Simulation summary

Within PBE, Co on the Mn site (Co(Mn)) (8-fold site) in hexagonal Mn5Si3 (P63/mcm) (10% Co) is found to have a D(E) averaged from about 0.4 eV below to about 0.4 eV above EF of 0.948 states/eV per atom, a spin polarisation of the electronic states near the Fermi level of -20.79 %, a total spin magnetic moment of the cell of 19.26 Bohr magnetons and a maximum spin magnetic moment on a single atom of 2.689 Bohr magnetons.

Bi on the S site (Bi(S)) (next to 1 Nb and 2 W) in a sheet of W2NbS6 (1 in 30) was studied in optB88-vdW, where its D(E) averaged from about 0.4 eV below to about 0.4 eV above EF equals 0.322 states/eV per atom.

Al on the B site (Al(B)) in Rh3ScB (R-3m) (1 in 7) was studied in PBEsol, where its D(E) averaged from about 0.4 eV below to about 0.4 eV above EF equals 0.545 states/eV per atom.

A neutral vacant Cr site (Va(Cr)) in CrNb2B2 (P4/mbm) (30-atom cell) was studied in r²SCAN, where its D(E) averaged from about 0.4 eV below to about 0.4 eV above EF equals 0.330 states/eV per atom.

Within r²SCAN, TaSiC2 (P63mc) is found to have a D(E) averaged from about 0.4 eV below to about 0.4 eV above EF of 0.322 states/eV per atom.

Within rev-vdW-DF2, neutral antisite Se on the Pt sublattice (Se(Pt)) (next to 4 S and 2 Se) in Pt4S4Se3Te (P1) (24-atom cell) (remark: doubtful: the average over energy may be far from the value at the Fermi level itself, and can even change the other way) is found to have a D(E) averaged from about 0.4 eV below to about 0.4 eV above EF of 0.255 states/eV per atom.

Y on the Tb site (Y(Tb)) in Co4LaTb (F-43m) (1 in 4) was studied in PBEsol, where its D(E) averaged from about 0.4 eV below to about 0.4 eV above EF equals 1.961 states/eV per atom, its spin polarisation of the electronic states near the Fermi level equals -59.08 %, its total spin magnetic moment of the cell equals 26.41 Bohr magnetons and its maximum spin magnetic moment on a single atom equals 5.845 Bohr magnetons.

Within PBE, a sheet of TaSnSe4 is found to have a D(E) averaged from about 0.4 eV below to about 0.4 eV above EF of 0.339 states/eV per atom.

NbRuO4 (Cmmm) was studied in LDA, where its D(E) averaged from about 0.4 eV below to about 0.4 eV above EF equals 0.665 states/eV per atom.

Ba2BiSbO6 (P4/mmm) was studied in PBE+D3(BJ) (remark: doubtful), where its D(E) averaged from about 0.4 eV below to about 0.4 eV above EF equals 0.140 states/eV per atom.

Within optB88-vdW, a neutral Si vacancy (site 4 of 7) in Ta2W2GeSi7 (Imm2) (24-atom cell) is found to have a D(E) averaged from about 0.4 eV below to about 0.4 eV above EF of 0.382 states/eV per atom.

Within revTPSS, A15 SnNb3 (remark: doubtful: the average over energy may be far from the value at the Fermi level itself, and can even change the other way) is found to have a D(E) averaged from about 0.4 eV below to about 0.4 eV above EF of 1.156 states/eV per atom.